1. Y6GaAs2(10-10) surface (P-62m), 20.3-Å-thick slab: PBEsol density of electronic states g(E) within roughly 0.2 eV on either side of the Fermi level 1.329 states/eV per atom